Computed values

[HSE06 hybrid DFT] SnIrSe (P21, monoclinic): calculated electronic band gap = 1.21 eV
[HSE06 hybrid DFT] ordered Mg0.5Hg0.25Cd0.25Se (Pmn21, orthorhombic): calculated electronic band gap = 2.06 eV